gas-phase proton-transfer reaction ZrCl4 + HBr → ZrBrCl3 + HCl by transition-state theory with Eckart tunneling on PBE0-D3(BJ)//ωB97X-D3(BJ) (remark: the same calculation in ωB97M-V missed its lab check on rates) → log10 of the high-pressure-limit rate constant (cm³ molecule⁻¹ s⁻¹) at 100 °C -14.8, log10 of the high-pressure-limit rate constant (cm³ molecule⁻¹ s⁻¹) at 200 °C -14.3, log10 of the high-pressure-limit rate constant (cm³ molecule⁻¹ s⁻¹) at 300 °C -14.0, log10 of the high-pressure-limit rate constant (cm³ molecule⁻¹ s⁻¹) at 400 °C -13.7
Al8As7Sb [F-43m], substitutional silicon on the aluminum site, ordered alloy, 16e, first shell of 3 As and 1 Sb at 2.49 Å on average, atoms exchanged with elemental reservoirs by DFT-HSE06 (remark: not checked against measurements) → defect formation energy at mid-gap 1.10 eV, most stable charge state with the Fermi level at midgap 1 e, formation energy at the VBM for charge state +1 0.27 eV
wurtzite aluminum nitride, substitutional osmium on the aluminum site, charge -1, spin 1, about C3v symmetry, nucleus: Al with 4 N at 1.88 to 1.90 Å, 5.42 Å from the atom with the most spin, mean of 3 alike by r2SCAN on HSE06 geometries → ²⁷Al quadrupolar coupling constant 2.11 MHz, spin-up minus spin-down electron count in the atom's Voronoi cell 0.002 electrons
baddeleyite-type hafnium oxide, substitutional lanthanum on the hafnium site adjacent to substitutional tungsten on the hafnium site, charge -2, spin 3/2, about C1 symmetry, nucleus: Hf with 7 O at 2.03 to 2.27 Å, 3.35 Å from the atom with the most spin by PBEsol on HSE06 geometries (remark: hardly checked against measurements for such a metal; the isotropic part lacks core polarization) → ¹⁷⁷Hf isotropic hyperfine parameter a_iso 6.86 MHz, dipolar ¹⁷⁷Hf hyperfine coupling constant T (A∥ = a_iso + 2T) -0.28 MHz